Computed values

crystal & symmetry & case & method & remark & result \\
\hline
LiBa$_4$Ru$_3$O$_{12}$ & Im$\bar{3}$m, cubic & neutral O-site vacancy (V$_{\mathrm{O}}$) (next to 1 Li and 1 Ru), 40-atom cell & hybrid DFT (HSE06) & not the ground state; doubtful: the cells may be in different spin or electronic states, so their differences needn't come from the stated change & total spin moment m$_s$ of the cell 4.002 μ_B; maximum local spin moment 1.901 μ_B \\
SrCrF$_5$ & C2/c, monoclinic & substitutional O on the F site (O$_{\mathrm{F}}$) (site 3 of 3), 1 in 20 & DFT (r2SCAN) & - & total spin moment m$_s$ of the cell 11 μ_B; maximum local spin moment 2.518 μ_B \\
H$_2$MnAsO$_5$ & C2/c, monoclinic & neutral As-on-Mn antisite (As$_{\mathrm{Mn}}$), 36-atom cell & DFT (PBEsol) & not the ground state & total spin moment m$_s$ of the cell 12 μ_B; maximum local spin moment 3.288 μ_B \\
HfZr$_3$O$_8$ & I$\bar{4}$2m, tetragonal & neutral Li interstitial (Li$_{\mathrm{i}}$), 24-atom cell & mBJ & - & total spin moment m$_s$ of the cell 1 μ_B; maximum local spin moment 0.183 μ_B \\
Mg2Zn3SSe4 & R3m & Ag substituting for Mg (site 2 of 2), 1 in 8 & DFT (PBEsol) & doubtful: the moment doesn't fit the electron count, so bands are partly filled on this k-mesh & total spin moment m$_s$ of the cell 0.556 μ_B; maximum local spin moment 0.096 μ_B \\
Cs$_2$MoF$_6$ & P$\bar{3}$m1, trigonal & substitutional Ba on the Cs site (Ba$_{\mathrm{Cs}}$), 1 in 6 & rVV10 & - & total spin moment m$_s$ of the cell 7 μ_B \\
orthorhombic CuGeO3 & Pmma & Bi substituting for Ge, 25% Bi & AM05 & not the ground state; doubtful: the moment doesn't fit the electron count, so bands are partly filled on this k-mesh & total spin moment m$_s$ of the cell 1.239 μ_B; maximum local spin moment 0.195 μ_B \\
Cd$_2$HgS$_3$ & P1, triclinic & substitutional Cu on the Hg site (Cu$_{\mathrm{Hg}}$), 1 in 6 & HISS & - & total spin moment m$_s$ of the cell 1 μ_B; maximum local spin moment 0.565 μ_B \\